Task: estimate the r2SCAN+U result for Ba2BiCu4O8 (Cmmm).
Answer: magnetic moment per atom 0.00 Bohr magnetons per atom

Q: What does r²SCAN give for KLiMnN2 (C2/m)?
A: The magnetic moment per atom is 0.00 Bohr magnetons per atom.

Q: What does r²SCAN give for Ni6Rh5Pt (Immm)?
A: The magnetic moment per atom is 0.88 Bohr magnetons per atom.

Q: What does r2SCAN+U give for MnPdAsO6 (C2/c)?
A: The magnetic moment per atom is 0.44 Bohr magnetons per atom.